DFT results

Calculations on Al2Fe2PtRhTi2 [#115] with GGA-PBEsol (remark: doubtful) yield a volume per atom of 13.1 Å^3/atom. Calculations on Au5Ba2PSb2 [#115] with LDA (remark: doubtful) yield a density of electronic states g(E) within roughly 0.2 eV on either side of the Fermi level of 0.265 states/eV per atom. With AM05, we obtain for Ag4CaMg2Sr [#25] a density of electronic states g(E) within roughly 0.2 eV on either side of the Fermi level of 0.466 states/eV per atom. Calculations on MnNiRhTa [#119] with TM (remark: doubtful: it includes the strain energy of another functional's geometry) yield an enthalpy of formation of -0.28 eV atom⁻¹. Calculations on VCd12 [Im-3] with PET-OMat-S (machine-learned potential) yield a polycrystalline longitudinal sound velocity of 2.696 km s⁻¹, a polycrystalline transverse sound velocity of 1.078 km s⁻¹ and a θD^el of 128.5 K. Calculations on CoMoRuW [#25] with r²SCAN yield a density of 13.19 g/cm³, a mean nearest-neighbour distance of 2.643 angstrom, a length of lattice vector a of 2.741 angstrom, a b of 4.343 angstrom, a lattice parameter c of 4.652 angstrom and an avg. NN distance at the Co site (12 neighbors) of 2.691 angstrom. Calculations on C28H14Cl2N4 [#2] ((001) biaxial strain, ε = +2.25%) with rVV10 (remark: doubtful: the gap is so narrow that the bands may be crossed or inverted) yield a theoretical direct gap Eg,dir of 0.077 eV. With optB86b-vdW+U, we obtain for BrO2U [#63] a largest single-site spin moment (m_max) of 1.080 Bohr magnetons.